| formula | symmetry | system | theory | density of states within about 0.4 eV of the Fermi level [states/eV per atom] |
|---|---|---|---|---|
| HfNbSeSTe2 | - | free-standing 2D crystal | PBEsol | 0.505 |
| Sn4S5Te2Se | Cm | - | r2SCAN+SOC | 0.112 |